Computed values

formula  space group  functional  formation energy per atom [eV/atom]
NbH  Fm-3m, no. 225  PBE  -0.1
CuTcSc2  P4/mmm, no. 123  r2SCAN  -0.3